[SevenNet-0 (machine-learned potential)] ordered GaAs₀.₆Sb₀.₄ in R3m, rhombohedral, biaxial ε_∥ = -1%, (0001) plane: total energy per atom referenced to zero strain = 1.351 meV atom⁻¹, average in-plane normal stress (+ tensile, − compressive) = -0.848 GPa
[PET-OMat-S (machine-learned potential)] In₂GaAl₂P₅ in Cm, monoclinic, biaxial ε_∥ = -3%, (010) plane: total energy per atom referenced to zero strain = 18.95 meV atom⁻¹, average in-plane normal stress (+ tensile, − compressive) = -4.526 GPa
[EAM (force field)] TiTaWCo₉ in P3m1, trigonal, [0001] axis strained uniaxially by +1.2%: total energy per atom referenced to zero strain = 1.469 meV atom⁻¹, longitudinal stress in uniaxial tension (+) or compression (−) = 3.166 GPa
[MACE-MPA-0 (machine-learned potential)] La2YAl3O9 in P4/mmm, +1.5% biaxial strain in the (001) plane: total energy per atom referenced to zero strain = 5.393 meV atom⁻¹, average in-plane normal stress (+ tensile, − compressive) = 5.190 GPa
[optB86b-vdW] CdCuO₂ in R3m, rhombohedral, [0001] axis strained uniaxially by -0.5% (remark: doubtful): total energy per atom referenced to zero strain = 0.166 meV atom⁻¹, longitudinal stress in uniaxial tension (+) or compression (−) = -0.491 GPa
[PET-OMAD-S (machine-learned potential)] HfTa₂Nb₂C₅ in Imm2, orthorhombic, biaxial ε_∥ = +2%, (001) plane: total energy per atom referenced to zero strain = 13.91 meV atom⁻¹, average in-plane normal stress (+ tensile, − compressive) = 9.820 GPa
[PET-OMat-S (machine-learned potential)] ZnSnCTe in I212121, +2% biaxial strain in the (001) plane, other dimensions held: total energy per atom referenced to zero strain = 8.016 meV atom⁻¹, average in-plane normal stress (+ tensile, − compressive) = 2.738 GPa
[WC] LaLuO₃ in P3m1, trigonal, (0001) plane strained biaxially by +2%, remaining dimensions unchanged: total energy per atom referenced to zero strain = 12.24 meV atom⁻¹, average in-plane normal stress (+ tensile, − compressive) = 6.856 GPa
[PET-OMat-S (machine-learned potential)] TaNbO5 in Pmn21, +1.5% biaxial strain in the (001) plane: total energy per atom referenced to zero strain = 4.419 meV atom⁻¹, average in-plane normal stress (+ tensile, − compressive) = 3.176 GPa
[CHGNet 0.3.0 (machine-learned potential)] Ta7Fe6 in R-3m, +0.8% biaxial strain in the (0001) plane: total energy per atom referenced to zero strain = 1.221 meV atom⁻¹, average in-plane normal stress (+ tensile, − compressive) = 1.868 GPa
[AM05] PbCdSeTe in R3m, rhombohedral, [0001] axis strained uniaxially by -0.8%: total energy per atom referenced to zero strain = 0.224 meV atom⁻¹, longitudinal stress in uniaxial tension (+) or compression (−) = -0.340 GPa
[r²SCAN] YLu₂ScO₆ in R3, rhombohedral, biaxial ε_∥ = -0.5%, (112̄0) plane: total energy per atom referenced to zero strain = 0.758 meV atom⁻¹, average in-plane normal stress (+ tensile, − compressive) = -1.246 GPa
[PET-OMat-S (machine-learned potential)] MgAl in R-3m, -1% uniaxial strain along [1-100]: total energy per atom referenced to zero strain = 0.461 meV atom⁻¹, longitudinal stress in uniaxial tension (+) or compression (−) = -0.771 GPa
[CHGNet 0.3.0 (machine-learned potential)] Si₂CGe in Cm, monoclinic, (001) plane strained biaxially by +2%, remaining dimensions unchanged (remark: doubtful: it relaxed to a cell whose proportions differ from the given one's by over 8%): total energy per atom referenced to zero strain = 10.87 meV atom⁻¹, average in-plane normal stress (+ tensile, − compressive) = 5.790 GPa
[SevenNet-l3i5 (machine-learned potential)] Sr₂NbTiO₆ in P4/mmm, tetragonal, biaxial ε_∥ = -1%, (001) plane: total energy per atom referenced to zero strain = 2.896 meV atom⁻¹, average in-plane normal stress (+ tensile, − compressive) = -3.640 GPa
[LDA] SbGaSe₂Te, 2D form, +1% in-plane biaxial strain: total energy per atom referenced to zero strain = 1.514 meV atom⁻¹, mean in-plane 2D stress (positive = tensile) = 0.990 N/m
[GGA-PBE] W₂MoO₉ in Cmmm, orthorhombic, biaxial ε_∥ = +2%, (010) plane: total energy per atom referenced to zero strain = 16.41 meV atom⁻¹, average in-plane normal stress (+ tensile, − compressive) = 8.448 GPa
[SevenNet-l3i5 (machine-learned potential)] GeBiSbTe₄, 2D form, uniaxial strain of +3% parallel to the shortest primitive vector, no Poisson relaxation: total energy per atom referenced to zero strain = 3.663 meV atom⁻¹, uniaxial stress as force per unit width (positive for tension) = 1.668 N/m
[SevenNet-l3i5 (machine-learned potential)] Co₃Ni₅Si₈ in Pm, monoclinic, [001] axis strained uniaxially by -2%: total energy per atom referenced to zero strain = 0.992 meV atom⁻¹, longitudinal stress in uniaxial tension (+) or compression (−) = -1.204 GPa
[MACE-MPA-0 (machine-learned potential)] MnP-type VAs in Pnma, orthorhombic, biaxial ε_∥ = +2%, (010) plane: total energy per atom referenced to zero strain = 9.577 meV atom⁻¹, average in-plane normal stress (+ tensile, − compressive) = 4.845 GPa
[PET-OMAD-S (machine-learned potential)] Hf₅CN₄ in R3̄m, rhombohedral, biaxial ε_∥ = -2.4%, (0001) plane: total energy per atom referenced to zero strain = 19.62 meV atom⁻¹, average in-plane normal stress (+ tensile, − compressive) = -11.32 GPa
[GGA-PBE] In2GaAlO6 in P-6m2, +2.25% uniaxial strain along [0001], other dimensions held: total energy per atom referenced to zero strain = 4.890 meV atom⁻¹, longitudinal stress in uniaxial tension (+) or compression (−) = 5.785 GPa
[PET-MAD-S 1.6+D3(BJ) (machine-learned potential)] orthorhombic perovskite BaTiO₃, biaxial ε_∥ = -1.6%, (001) plane: total energy per atom referenced to zero strain = 7.328 meV atom⁻¹, average in-plane normal stress (+ tensile, − compressive) = -5.904 GPa
[PET-MAD-S 1.6 (machine-learned potential)] 21R-SiC in R3m, +1.5% uniaxial strain along [1-100]: total energy per atom referenced to zero strain = 3.059 meV atom⁻¹, longitudinal stress in uniaxial tension (+) or compression (−) = 6.301 GPa